Simulation summary

When trigonal CuBe3AlO5 in P3m1, no. 156 is calculated with r²SCAN, the average volume per atom is 8.0 Å3/atom. When monoclinic Ba3O(TeO3)2 in P2/c, no. 13 is calculated with r²SCAN, the average volume per atom is 20.5 Å3/atom.